DFT results

compound, system, method, remark, "distance from the Ar atom to its nearest neighbour, Ge (charge 0) [Å]", "distance from the Ar atom to its nearest neighbour, Te (charge -2) [Å]"
rhombohedral germanium telluride, Ar_{i}, r2SCAN+rVV10, the guest may have taken a host atom's site, 3.06, 3.21